Computed values

| Formula | Space group | System | Theory | Volume per atom [Å3/atom] |
|---|---|---|---|---|
| Al₂SiS₂ | R3m, no. 160 | - | r²SCAN+D4 | 21.7 |
| RuTaO5 | P21/c | - | DFT (r2SCAN) | 11.3 |
| Rh₂Bi | Fm3̄m, no. 225 | - | DFT (r2SCAN) | 19.4 |
| Y₂Zn₄ThO₄S₅ | P4̄m2, no. 115 | - | DFT (r2SCAN) | 17.8 |
| Er₆PtBr₁₀ | P1̄, no. 2 | - | r²SCAN+rVV10 | 30.1 |
| CsNi₄Rh₄Zn₂As₄ | P4/mmm, no. 123 | - | r²SCAN+rVV10 | 16.6 |
| PbLu₄Se₃ | Pm3̄m, no. 221 | - | r²SCAN+rVV10 | 23.8 |
| Ta₄Pt₂C₃ | P3̄m1, no. 164 | spin-unpolarized | DFT (r2SCAN) | 13.0 |
| MnGe | P63/mmc | - | DFT (r2SCAN) | 16.3 |
| GdIn₆GaSe₂₀ | P1, no. 1 | - | r²SCAN+rVV10 | 28.3 |
| Th₇Ge₂S₆ | Fm3̄m, no. 225 | - | DFT (r2SCAN) | 26.4 |
| HgCd₃In₈Se₁₆ | P4̄2m, no. 111 | - | r²SCAN+rVV10 | 28.6 |
| Ti₃WRu₃ | R3̄, no. 148 | - | DFT (r2SCAN) | 14.7 |
| In31Bi29O | P1 | - | r²SCAN+rVV10 | 30.1 |
| PbV₂O₇ | P2₁, no. 4 | - | r²SCAN+U | 17.1 |
| Na₂₆ScNb₇O₃₂ | P1, no. 1 | - | DFT (r2SCAN) | 12.2 |
| Na₄CuSc₂In₃ZrS₁₂ | P2/m, no. 10 | - | r²SCAN+rVV10 | 20.4 |
| Cu16HgIn8Al8S31 | P1 | - | r²SCANh | 20.0 |
| CsTi₂₁AlSn₆Bi₄ | Amm2, no. 38 | - | r²SCAN+rVV10 | 21.1 |
| W₃Mo₂O₁₅ | Pnma, no. 62 | - | r²SCAN+U+rVV10 | 13.0 |
| CaLa₂ZrO₆ | P2₁, no. 4 | - | DFT (r2SCAN) | 15.0 |
| CuPt-ordered In₂AsP | - | - | DFT (r2SCAN) | 27.1 |
| BaAlON | Cmce, no. 64 | - | r²SCAN+rVV10 | 15.8 |
| In₂GaN₃ | Cm, no. 8 | - | DFT (r2SCAN) | 14.0 |